Simulation summary

r2SCAN+rVV10 gives ordered SrSe<sub>0.8</sub>S<sub>0.2</sub> [I4/mmm, #139] a rms displacement along one axis at 298 K (Sr) of 0.095 Å, a rms displacement along one axis at 298 K (Se) of 0.093 Å and a rms displacement along one axis at 298 K (S) of 0.098 Å. r2SCAN+rVV10 gives ordered W<sub>0.5</sub>Mo<sub>0.5</sub>SeS [P3m1, #156] a mean phonon frequency (W) of 172 cm-1, a mean phonon frequency (Mo) of 240 cm-1, a mean phonon frequency (Se) of 201 cm-1 and a mean phonon frequency (S) of 320 cm-1. HSE06 + SOC gives hole carriers in Mg<sub>2</sub>GeS<sub>4</sub> [Pnma, #62] a Seebeck coefficient at 300 K (doping 1e+18 per cm³) of 614 μV/K, a Seebeck coefficient at 300 K (doping 1e+19 per cm³) of 417 μV/K, a Seebeck coefficient at 300 K (doping 1e+20 per cm³) of 232 μV/K and a Seebeck coefficient at 300 K (doping 1e+21 per cm³) of 88 μV/K. r2SCAN and r2SCAN+rVV10 gives brucite Mg(OH)<sub>2</sub> a static dielectric constant of 7.3. Experimentally, it has a static permittivity of 8.9 (brucite). HSE06 + SOC gives ordered Cd<sub>0.5</sub>Zn<sub>0.5</sub>Se<sub>0.5</sub>S<sub>0.5</sub> [R3m, #160] a undoped conductivity over relaxation time (a, 900 K) of 0.00042 ×10¹⁸ per Ω m s and a undoped conductivity over relaxation time (c, 900 K) of 0.00033 ×10¹⁸ per Ω m s. r2SCAN gives ordered W<sub>0.75</sub>Mo<sub>0.25</sub> [P2/m, #10] a superconducting temperature at other mu star (0.10) of 0.00 K and a superconducting temperature at other mu star (0.16) of 0.00 K. r2SCAN+rVV10 gives RbCaScBr6 [P-31c] (remark: has imaginary modes; without LO-TO splitting) a highest zone-center phonon frequency of 293 cm-1. HSE06 + SOC predicts that holes in ZnAs2 [P21/c] has a Seebeck coefficient at 600 K (doping 1e+18 per cm³) of 554 μV/K, a Seebeck coefficient at 600 K (doping 1e+19 per cm³) of 357 μV/K, a Seebeck coefficient at 600 K (doping 1e+20 per cm³) of 170 μV/K and a Seebeck coefficient at 600 K (doping 1e+21 per cm³) of 49 μV/K. r2SCAN predicts that ordered Hf<sub>0.5</sub>Zr<sub>0.5</sub>O<sub>2</sub> [I4<sub>1</sub>md, #109] has a formation energy of -3.72 eV/atom. r2SCAN+rVV10 predicts that ordered Mg<sub>0.5</sub>Zn<sub>0.5</sub>Se [Pmn2<sub>1</sub>, #31] has a vibrational free energy (50 K) of 32 meV/atom, a vibrational free energy (100 K) of 27 meV/atom, a vibrational free energy (200 K) of 7 meV/atom, a vibrational free energy (298 K) of -23 meV/atom, a vibrational free energy (600 K) of -160 meV/atom and a vibrational free energy (1000 K) of -400 meV/atom. r2SCAN gives β-Ga2O3 [C2/m] a mean linear thermal expansion (1000 K) of 7.3 ppm/K and a mean linear thermal expansion (1300 K) of 7.5 ppm/K. r2SCAN+U predicts that (NH4)2NaCrF6 [Fm-3m] (remark: has imaginary modes; without LO-TO splitting) has a highest zone-center phonon frequency of 3491 cm-1. r2SCAN gives K<sub>3</sub>B<sub>6</sub>O<sub>10</sub>Cl [R3m, #160] a largest shear thickness coupling k2 of 3.6 %, a largest clamped film e31f of 0.30 C/m² and a largest harvesting figure of 1.9 GPa. r2SCAN+rVV10 gives Na<sub>8</sub>HfSb<sub>4</sub> [Fd-3m, #227] a rms displacement along one axis at 298 K (Na) of 0.172 Å, a rms displacement along one axis at 298 K (Hf) of 0.107 Å and a rms displacement along one axis at 298 K (Sb) of 0.124 Å. r2SCAN + SOC gives conduction electrons in CaAgAlF<sub>6</sub> [P-31c, #163] a Seebeck coefficient at 300 K (doping 1e+18 per cm³) of -430 μV/K, a Seebeck coefficient at 300 K (doping 1e+19 per cm³) of -236 μV/K and a Seebeck coefficient at 300 K (doping 1e+20 per cm³) of -78 μV/K. HSE06 + SOC gives electrons in Hg2GeSe4 [I-4] a highest power factor over relaxation time (300 K) of 1.3 ×10¹⁰ W/(m K² s), a highest power factor over relaxation time (600 K) of 3.6 ×10¹⁰ W/(m K² s) and a highest power factor over relaxation time (900 K) of 6.5 ×10¹⁰ W/(m K² s). HSE06 + SOC gives conduction electrons in ZnSbF<sub>7</sub> [Imma, #74] a Seebeck coefficient at 900 K (doping 1e+18 per cm³) of -594 μV/K, a Seebeck coefficient at 900 K (doping 1e+19 per cm³) of -396 μV/K, a Seebeck coefficient at 900 K (doping 1e+20 per cm³) of -206 μV/K and a Seebeck coefficient at 900 K (doping 1e+21 per cm³) of -65 μV/K. r2SCAN+U predicts that BiNiO3 [R3] has an energy above hull of 37 meV/atom, a density of 8.52 g/cm³ and a formation energy with spin-orbit coupling of -1.080 eV/atom. r2SCAN and r2SCAN+rVV10 gives ordered Sn<sub>0.5</sub>Ge<sub>0.5</sub>S [Pmc2<sub>1</sub>, #26] a highest polar longitudinal frequency of 323 cm-1. r2SCAN+rVV10 predicts that NaCl-type TmBi has a highest phonon frequency of 137 cm-1, a mean phonon frequency of 91 cm-1, a Debye temperature of the mean phonon frequency of 175 K, a widest phonon gap of 0 cm-1, a zero point energy of 16.9 meV/atom and an isochoric specific heat at 298 K of 0.130 J/(g K). r2SCAN gives CaBiO<sub>3</sub> [R3, #146] (at T = 300 K) a lattice thermal conductivity within one 100 nm grain (a) of 2.4 W/(m K), a lattice thermal conductivity within one 100 nm grain (b) of 2.4 W/(m K) and a lattice thermal conductivity within one 100 nm grain (c) of 2.0 W/(m K). r2SCAN+U gives Zn<sub>2</sub>CrV<sub>3</sub>O<sub>8</sub> [R-3, #148] (at T = 600 K) a cubic forces at classical thermal displacements percent of harmonic of 23, a four phonon percent of heat carrying phonons scattering of 7 and a tunnelling percent of conductivity of 5. PBEsol + SOC predicts that La<sub>2</sub>NiSb<sub>4</sub> [P-4m2, #115] has a phonon-limited resistivity at 300 K of 42.0 μΩ cm. r2SCAN+U predicts that MnTaO4 [P-1] has a rms displacement along one axis at 298 K (Mn) of 0.065 Å, a rms displacement along one axis at 298 K (Ta) of 0.059 Å and a rms displacement along one axis at 298 K (O) of 0.074 Å. r2SCAN predicts that RuIrO<sub>4</sub> [I4<sub>1</sub>md, #109] has a mean on site force constant (Ru) of 506 N/m, a mean on site force constant (Ir) of 651 N/m and a mean on site force constant (O) of 293 N/m. HSE06 + SOC predicts that hole carriers in CuGa<sub>3</sub>As<sub>2</sub>Te<sub>2</sub> [P-4m2, #115] has a Seebeck coefficient at 900 K (doping 1e+18 per cm³) of 488 μV/K, a Seebeck coefficient at 900 K (doping 1e+19 per cm³) of 418 μV/K, a Seebeck coefficient at 900 K (doping 1e+20 per cm³) of 243 μV/K and a Seebeck coefficient at 900 K (doping 1e+21 per cm³) of 113 μV/K. HSE06 + SOC gives hole carriers in TaSbO<sub>5</sub> [C2/c, #15] a Seebeck coefficient at 300 K (doping 1e+18 per cm³) of 580 μV/K, a Seebeck coefficient at 300 K (doping 1e+19 per cm³) of 383 μV/K, a Seebeck coefficient at 300 K (doping 1e+20 per cm³) of 195 μV/K and a Seebeck coefficient at 300 K (doping 1e+21 per cm³) of 67 μV/K. r2SCAN predicts that V<sub>9</sub>S<sub>8</sub> [P1, #1] (at T = 300 K) has a lattice thermal conductivity (a) of 9.2 W/(m K), a lattice thermal conductivity (b) of 6.6 W/(m K) and a lattice thermal conductivity (c) of 9.2 W/(m K). HSE06 predicts that NbS2F2 [P-1] has an electronic permittivity of 4.25, a refractive index of 2.06, a birefringence of 0.160, a reflectance below the gap of 0.120 and an electronic polarisability of 10.3 Å³ per formula unit. r2SCAN+rVV10 predicts that PtAsS<sub>4</sub> [C2/m, #12] has a highest phonon frequency of 352 cm-1, a mean phonon frequency of 222 cm-1, a Debye temperature of the mean phonon frequency of 425 K, a widest phonon gap of 0 cm-1, a zero point energy of 41.2 meV/atom and an isochoric specific heat at 298 K of 0.338 J/(g K). r2SCAN predicts that LaPtAgAl<sub>2</sub> [P4/nmm, #129] has a resistivity at 300 K (a) of 28 μΩ cm and a resistivity at 300 K (c) of 79 μΩ cm. r2SCAN+rVV10 predicts that K<sub>5</sub>CuPoO<sub>2</sub> [P4/mmm, #123] (at T = 300 K) has a frequency below which heat is carried (50%) of 36 cm-1 and a frequency below which heat is carried (90%) of 118 cm-1.